Calculated properties

compound  method  remark  diffusion barrier of the Ru interstitial or interstitialcy along [11̄0] [eV]  diffusion barrier of the Ru interstitial or interstitialcy along [112̄] [eV]
Ru migration along a Σ3 [11̄0](111) symmetric tilt boundary of bcc-Mo  PBEsol  the same calculation in r2SCAN missed its lab check  1.45  1.45